A Ga atom (neighbours O at 1.82, 1.83, 1.86 and 1.92 Å; nearest metal Zn at 3.03 Å; 2.09 Å from the defect) at an O vacancy (charge +2; the missing O was bonded to 1 In, 2 Ga and 1 Zn; nearest metals Ga at 2.1 Å, Ga at 2.2 Å, In at 2.7 Å, Ga at 3.0 Å and Zn at 3.1 Å) in a-InGaZnO (In:Ga:Zn = 2:1:1) was studied in LAK on r2SCAN geometries (remark: such values missed their lab check; a learned potential made the glass; includes a lasting rearrangement of the glass), where its NQCC C_Q for Ga-71 equals 12.1 MHz and its η$_{Q}$ equals 0.55.
HfO$_{2}$:Ba (Pca2₁, 3.12% cation-site substitution, 1.56% of O sites vacant for charge balance) (coherently strained (111) film, +2% biaxial, disorder represented by one Hf$_{31}$BaO$_{63}$ quasirandom cell, single ferroelectric domain, 1-axis long, 3-axis parallel to the fluorite-referenced polarization) was studied in r²SCAN (remark: not checked against measurements), where its elastic stiffness constant C$_{11}$ equals 237 GPa, its elastic stiffness constant C$_{22}$ equals 354 GPa, its elastic stiffness constant C$_{33}$ equals 357 GPa, its elastic stiffness constant C$_{23}$ equals 102 GPa, its elastic stiffness constant C$_{13}$ equals 50 GPa and its elastic stiffness constant C$_{12}$ equals 79 GPa.
Within B2GP-PLYP-D3(BJ)//ωB97X-D3(BJ), gaseous CBr (name: bromomethylidyne radical) is found to have an adiabatic ionisation potential (AIP) of 8.72 eV.
Within HISS, S on Si's site next to a vacancy of Si in diamond cubic Si (space group Fd-3m) (net spin 1 μB at charge +1 and 0 μB at charge 0) (remark: the spin is unsure; other motions may carry the capture; the carrier moves to other atoms on the way, and a lower barrier may exist; such barriers missed their lab check, and real ones can be far lower) is found to have a Marcus hole-capture barrier, q = 0 of 0.25 eV.
Within ωB97M-V/C-PCM//B3LYP-D4, the aqueous cleavage of the Si-O bond of Si(CH3)-O at a corner of the cage Si4O6, whose other corners bear H (a cluster model of a low-k organosilicate) by OH⁻ (associative pathway, 3 additional explicit waters, etchant concentration 1 mol/L) (remark: this method missed its lab check; the change with temperature is unreliable) is found to have a per-bond log10 TST rate (rate in s⁻¹) for 1 M etchant at T = 80 °C of 3.4.
Within GGA-PBEsol, ferroelectric orthorhombic (Pca2_1) Hf$_{0.5}$Zr$_{0.5}$O$_{2}$ with 3.12% uncompensated oxygen vacancies (per O site) (coherently strained (111) film, -2% biaxial, disorder represented by one Hf$_{16}$Zr$_{16}$O$_{62}$ quasirandom cell, single ferroelectric domain, 1-axis long, 3-axis parallel to the fluorite-referenced polarization) (remark: not checked against measurements) is found to have a d$_{33}$,f along the film normal of -3.65 pm/V.
Within scalar-relativistic LDA, an isolated neutral Li–I atom pair (lowest-lying state found, central collision (b = 0), energy in the centre-of-mass frame) (remark: not checked against measurements) is found to have a distance of closest approach at 1000 eV of 0.339 Å and a distance of closest approach at 3000 eV of 0.2059 Å.
One impact of a neutral 15 eV Ar atom on clean Cu(111) surface (normal incidence, impact parameters 0.71 and 1.90 Å to two top-layer Cu atoms, slab at 0 K, depth measured from the topmost host atom, positive inward) was studied in r2SCAN molecular dynamics (remark: one trajectory, not a mean), where its instantaneous separation r between the projectile and its nearest neighbour at 1.3 fs equals 4.01 Å, its instantaneous separation r between the projectile and its nearest neighbour at 8.9 fs equals 3.37 Å, its instantaneous separation r between the projectile and its nearest neighbour at 16.6 fs equals 2.74 Å, its instantaneous separation r between the projectile and its nearest neighbour at 24.4 fs equals 2.12 Å, its instantaneous separation r between the projectile and its nearest neighbour at 33.1 fs equals 1.60 Å and its instantaneous separation r between the projectile and its nearest neighbour at 35.2 fs equals 1.56 Å.
Within r2SCAN-D4//ωB97X-D3(BJ), dissociative electron attachment to gas-phase Si(CF$_{3}$)Cl$_{2}$ yielding Cl⁻ and Si(CF$_{3}$)Cl (remark: not checked against measurements) is found to have a thermodynamic threshold energy at 0 K of 0.00 eV.
the gas-phase reaction IrF5 → IrF4 + F was studied in CCSD(T)//PBE0-D3(BJ) (remark: not checked against measurements), where its molar enthalpy of reaction at 298 K equals 163.5 kJ/mol.
The etch step *PtF + *F → PtF2(g) (the Pt is an adatom, and takes F from the terrace) on Pt(111) with 3.7 F per nm² on its terrace (1.07 nm² cell) was studied in transition-state theory on RPBE//r2SCAN+rVV10 (remark: not checked against measurements; a higher saddle may lie on the way; its electronic state is in doubt; the products lie above the transition state), where its log10(k [s⁻¹]) of the activated step at 25 °C equals 7.5, its log10(k [s⁻¹]) of the activated step at 250 °C equals 9.5 and its log10(k [s⁻¹]) of the activated step at 600 °C equals 10.5.
the gas-phase reaction AlEt3(CO) → AlEt3 + CO was studied in PBE0-D3(BJ), where its d(Al-C) to the leaving ligand in the reactant equals 2.194 Å, its total Wiberg-Mayer bond order to the leaving ligand equals 0.49, its relaxed force constant of the dissociating bond equals 45 N/m, its Bader charge of the leaving ligand in the reactant equals -0.06 e and its electronic bond dissociation energy without fragment relaxation equals 52 kJ/mol.